Simulation summary

| compound | symmetry | system | functional | remark | result |
|---|---|---|---|---|---|
| TiNi4 | I4/m | (110) surface, 4.0 Å film | DFT-r2SCAN | doubtful: the average over energy may be far from the value at the Fermi level itself, and can even change the other way | mean density of states in a window of roughly ±0.2 eV centred on EF 1.353 states/eV per atom |
| WMoGe2Si2 (010) surface | Amm2, #38 | 6.9 Å thick film | N12 | - | workfunction 4.1 eV |
| LaAg5 | F-43m, #216 | - | r2SCAN+SOC | - | mean density of states in a window of roughly ±0.4 eV centred on EF 0.486 states/eV per atom |
| α-cristobalite GeO2 (101) surface | - | 8.2 Å thick film | DFT-PBEsol | - | surface energy 0.5 J/m^2 |
| alpha-MoB2 | - | Na atom occupying a Mo lattice site, 1 of 18 replaced | DFT-r2SCAN | - | energy of substitution 0.4 eV |
| W5As4 | - | (110) film, about 14 Å thick | rVV10 | - | mean density of states in a window of roughly ±0.2 eV centred on EF 0.575 states/eV per atom |
| MgAc2O4 | I4/mmm | P substituting for O (next to 2 Mg), 1 in 20 | r2SCAN+D3(BJ) | - | cell spin magnetic moment 1 μB; largest single-site spin moment (m_max) 0.397 μB |
| MnZn2N3 | Cmc21 | (100) surface, 9.4 Å film | DFT-r2SCAN | not the ground state | conduction band minimum below the vacuum level 4.3 eV |
| La2Pd6Zn | P-3m1 | (10-11) surface, 7.6 Å film | PET-OMAD-S (machine-learned potential) | - | surface energy 1.3 J/m^2 |
| Ti2Co2Cu (100) surface | P4/mbm, #127 | 10.0 Å thick film | DFT (LDA) | - | workfunction 3.7 eV |
| YCu7O12 | Im-3, #204 | neutral Cu-site vacancy (6-fold site), supercell size: 40 atoms | DFT-r2SCAN | - | mean density of states in a window of roughly ±0.4 eV centred on EF 0.359 states/eV per atom |
| CsTiTe2 | C2/c, #15 | - | DFT-PBEsol | - | GH 6.13 GPa; E_VRH 15.89 GPa; largest single-site spin moment (m_max) 0.878 μB; Poisson's ratio (Voigt–Reuss–Hill average) 0.295; longitudinal sound speed in the polycrystalline material 2.152 km/s; transverse wave speed cT in a polycrystalline solid 1.160 km/s |
| MgPd2Cu | Fm-3m, #225 | - | DFT-HSE06 | - | mean density of states in a window of roughly ±0.2 eV centred on EF 0.133 states/eV per atom |
| WMo3S7Te | Pm, #6 | Bi atom occupying a Mo lattice site (site 2 of 3), 1 of 12 replaced | N12 | doubtful: it includes the strain energy of another functional's geometry | energy of substitution 6.0 eV |
| LaCu7O12 | Im-3, #204 | neutral Cu-site vacancy (6-fold site), 40-atom supercell, referenced to the pure elements | PET-OMat-S (machine-learned potential) | - | defect formation enthalpy ΔHf 3.5 eV |
| In2SiO5 | P-1, #2 | Ga atom occupying an In lattice site (site 4 of 4), 1 of 8 replaced | DFT (LDA) | - | calculated maximum gap around the Fermi energy 2.350 eV; calculated E_gap (HOMO-LUMO) 2.350 eV |
| KLiMgO2 | C2/m | - | MACE-MPA-0+D3(BJ) (machine-learned potential) | - | cell volume per atom 13 Å³/atom |
| PdSe6I2 | P-1, #2 | nanosheet, 2L | rVV10 | - | valence band maximum below the vacuum level 5.5 eV |
| YCu3Ga2 | P63/mmc | neutral Cu vacancy (7-fold site), 36-atom cell | r2SCAN+SOC | - | mean density of states in a window of roughly ±0.4 eV centred on EF 0.421 states/eV per atom |
| Ti6SnSb2 | - | (10-10) film, about 12 Å thick (on the ordered crystal's own axes), with Hf for the outermost Ti | DFT-PBEsol | - | electron spin polarization in an energy window around EF -13.34 %; largest single-site spin moment (m_max) 0.529 μB |
| Sc6RhTe2 | P31m | - | WC | - | mean density of states in a window of roughly ±0.4 eV centred on EF 1.077 states/eV per atom |
| BaCaZn2Sn2 | P-3m1 | (11-20) surface, 7.0 Å film | DFT-HSE06 | doubtful | calculated band gap 0.2 eV |
| ScZr4In (010) surface | Cmmm, #65 | 14.1 Å thick film | DFT-PBEsol | - | workfunction 4.0 eV |
| CaAg2Ga2 | P4/nmm, #129 | neutral N at an interstitial site, 30-atom supercell, referenced to the pure elements | DFT-PBEsol | - | defect formation enthalpy ΔHf 0.4 eV |
| FeIr2Zn | P4/mmm | Cd substituting for Zn, 1 in 8 | DFT-r2SCAN | doubtful: it includes the strain energy of another functional's geometry | energy of substitution 1.1 eV |
| HfTi3C2 | P-3m1, #164 | - | PBEsol+DMFT | - | maximum long-time d-shell magnetic moment in the paramagnetic phase 0.111 μB; largest instantaneous d-electron local moment 1.552 μB |
| La6PtZn5 | Cmmm | (010) surface, 7.8 Å film | DFT-r2SCAN | - | workfunction 3.1 eV |
| In2TeS (110) surface | Pmn21, #31 | 12.5 Å thick film | AM05 | doubtful: it includes the strain energy of another functional's geometry | surface energy 0.1 J/m^2 |
| GeAsSe | C2/m, #12 | nanosheet, 1-layer-thick film | r2SCAN+D3(BJ) | - | conduction band minimum below the vacuum level 4.0 eV |
| La5IrGa2 | Pbam, #55 | neutral La-site vacancy (next to 2 Ir), 32-atom supercell, referenced to the pure elements | vdW-DF | doubtful: it includes the strain energy of another functional's geometry | defect formation enthalpy ΔHf 1.6 eV |
| Mo5CuAl2 | P-4m2, #115 | neutral Cu-site vacancy, 32-atom supercell, referenced to the pure elements | PET-OMat-S (machine-learned potential) | - | defect formation enthalpy ΔHf 1.6 eV |
| RhCoNi4Al6 | Pmm2, #25 | neutral Ni-site vacancy (site 4 of 4), supercell size: 24 atoms | DFT-HSE06 | doubtful | cell spin magnetic moment 4.247 μB |